DFT results

r2SCAN+rVV10 gives neutral antisite Al on the Cu sublattice (Al(Cu)) in Al8CuPtRh2 (No. 21) (48-atom cell, chemical potentials of the pure elements) (remark: doubtful) an E_form of 0.60 eV.
hybrid DFT (HSE06) gives a neutral vacancy on the Tl sublattice (V(Tl)) in HgTl2SiSe4 (No. 121) (32-atom cell, chemical potentials of the pure elements) (remark: doubtful: it includes the strain energy of another functional's geometry) an E_form of 1.56 eV.
hybrid DFT (HSE06) gives a neutral Pt-on-Se antisite in Ti3PtSe6 (R-3) (30-atom cell, from the pure elements) (remark: doubtful: it includes the strain energy of another functional's geometry) an E_form of 1.34 eV.
PET-OMat-S+D3(BJ) (machine-learned potential) gives a neutral Ga-on-As antisite in chalcopyrite GaAlAs2 (I-42d) (40-atom cell, from the pure elements) an E_form of 2.48 eV.
PET-MAD-S 1.6 (machine-learned potential) gives a neutral vacancy on the Ba sublattice (V(Ba)) in AgBaO2 (No. 123) (32-atom cell, chemical potentials of the pure elements) an E_form of 7.73 eV.
SevenNet-l3i5 (machine-learned potential) predicts that a neutral vacancy on the N sublattice (V(N)) (next to 4 Nb and 2 Ta) in ordered Ta0.25Nb0.75N (No. 38) (24-atom cell, chemical potentials of the pure elements) has an E_form of 3.67 eV.
DFT-LDA predicts that a neutral Y vacancy in YAu2GaAl (P4/nmm) (30-atom cell, from the pure elements) (remark: doubtful: it includes the strain energy of another functional's geometry) has an E_form of 4.20 eV.
DFT (r2SCAN) gives neutral antisite Se on the Ag sublattice (Se(Ag)) in Sn3CoAg2Se8 (No. 166) (28-atom cell, chemical potentials of the pure elements) (remark: doubtful: it includes the strain energy of another functional's geometry) an E_form of 1.19 eV.
BEEF-vdW gives neutral antisite Ga on the In sublattice (Ga(In)) (site 1 of 2) in Ga3In2BAs6 (No. 25) (24-atom cell, chemical potentials of the pure elements) (remark: doubtful: it includes the strain energy of another functional's geometry) an E_form of -0.66 eV.
DFT (r2SCAN) gives a neutral Mg vacancy in Mg2NiO3 (P-3m1) (54-atom cell, from the pure elements) (remark: doubtful) an E_form of 6.47 eV.
DFT (r2SCAN) predicts that a neutral vacancy on the Co sublattice (V(Co)) in CoIr2Mo (No. 63) (32-atom cell, chemical potentials of the pure elements) (remark: doubtful: a missing or small moment may come from starting with too little spin, or none) has an E_form of 1.70 eV.
MACE-MPA-0 (machine-learned potential) predicts that a neutral vacancy on the Mn sublattice (V(Mn)) in Zn4Rh3Mn (No. 123) (32-atom cell, chemical potentials of the pure elements) has an E_form of 0.37 eV.
hybrid DFT (HSE06) predicts that a neutral Pt-on-Al antisite (site 4 of 4) in TiWPt2Al4 (Pmm2) (32-atom cell, from the pure elements) (remark: doubtful: it includes the strain energy of another functional's geometry) has an E_form of 0.72 eV.
PET-OMat-S (machine-learned potential) predicts that neutral antisite Ag on the Ca sublattice (Ag(Ca)) in InAgYCa (No. 216) (32-atom cell, chemical potentials of the pure elements) has an E_form of 1.10 eV.
DFT (r2SCAN) gives a neutral vacancy on the Co sublattice (V(Co)) in NiCoRuNb (No. 47) (32-atom cell, chemical potentials of the pure elements) (remark: doubtful) an E_form of 1.90 eV.
DFT (r2SCAN) gives neutral antisite Ni on the Si sublattice (Ni(Si)) in Ni2Si (No. 59) (Si-rich limit, 36-atom supercell) an E_form of 2.94 eV.
rev-vdW-DF2 gives a neutral vacancy on the C sublattice (V(C)) in NiCa2C2 (No. 164) (30-atom cell, chemical potentials of the pure elements) (remark: doubtful: it includes the strain energy of another functional's geometry) an E_form of 1.58 eV.
hybrid DFT (HSE06) gives a neutral vacancy on the Rh sublattice (V(Rh)) in Rh2CaO6 (No. 162) (27-atom cell, chemical potentials of the pure elements) (remark: doubtful: it includes the strain energy of another functional's geometry) an E_form of 6.07 eV.
SevenNet-0 (machine-learned potential) gives a neutral vacancy on the Hf sublattice (V(Hf)) in Cu2Pd5Hf (No. 12) (32-atom cell, chemical potentials of the pure elements) an E_form of 4.04 eV.
DFT (PBEsol) gives neutral antisite Mo on the vanadium sublattice (Mo(V)) in MoV3Ta2 (No. 166) (24-atom cell, chemical potentials of the pure elements) an E_form of 0.10 eV.
vdW-DF3-opt2 gives neutral antisite Hf on the Sc sublattice (Hf(Sc)) in Zn6HfSc2 (No. 191) (27-atom cell, chemical potentials of the pure elements) (remark: doubtful: it includes the strain energy of another functional's geometry) an E_form of 0.43 eV.
DFT (PBEsol) gives a neutral vacancy on the Sn sublattice (V(Sn)) (next to 4 Ge) in SnGe4Si (No. 6) (24-atom cell, chemical potentials of the pure elements) an E_form of 2.10 eV.
hybrid DFT (HSE06) predicts that a neutral vacancy on the Cu sublattice (V(Cu)) (next to 6 Cu and 6 Pt) in Cu3Pt2 (No. 84) (Cu-rich limit, 40-atom supercell) (remark: doubtful: it includes the strain energy of another functional's geometry) has an E_form of 1.60 eV.
SevenNet-0+D3(BJ) (machine-learned potential) predicts that a neutral O vacancy (site 3 of 5) in SrPb3Ti4O12 (Amm2) (40-atom cell, from the pure elements) has an E_form of 4.98 eV.
DFT (PBEsol) predicts that a neutral vacancy on the Au sublattice (V(Au)) (14-fold site) in Au8Pd4Ca (No. 12) (26-atom cell, chemical potentials of the pure elements) has an E_form of 0.96 eV.
vdW-DF2 predicts that a neutral vacancy on the I sublattice (V(I)) in TiClI2 (No. 63) (32-atom cell, chemical potentials of the pure elements) (remark: doubtful: it includes the strain energy of another functional's geometry) has an E_form of 1.77 eV.
DFT (r2SCAN) predicts that neutral antisite S on the Te sublattice (S(Te)) (site 1 of 3) in Cd6STe5 (No. 21) (24-atom cell, chemical potentials of the pure elements) has an E_form of -0.24 eV.
rev-vdW-DF2 gives a neutral B interstitial defect (B(i)) in AlTi3 (No. 139) (Ti-rich limit, 36-atom supercell) (remark: doubtful: it includes the strain energy of another functional's geometry) an E_form of -0.10 eV.
DFT (PBEsol) gives neutral antisite Co on the Ag sublattice (Co(Ag)) (next to 2 Co and 6 Sn) in Sn4CuAg2Co (No. 10) (32-atom cell, chemical potentials of the pure elements) an E_form of -0.01 eV.
hybrid DFT (HSE06) predicts that neutral antisite Pt on the Nb sublattice (Pt(Nb)) in Pd2Pt5Nb (No. 139) (32-atom cell, chemical potentials of the pure elements) (remark: doubtful: it includes the strain energy of another functional's geometry) has an E_form of 3.32 eV.
optB88-vdW gives neutral antisite Se on the W sublattice (Se(W)) (next to 6 S) in MoWSSe3 (No. 187) (36-atom cell, chemical potentials of the pure elements) (remark: doubtful: it includes the strain energy of another functional's geometry) an E_form of 5.47 eV.
DFT (PBEsol) predicts that a neutral N interstitial defect (N(i)) in Ga2Ag3Ca (No. 191) (36-atom cell, chemical potentials of the pure elements) has an E_form of 0.37 eV.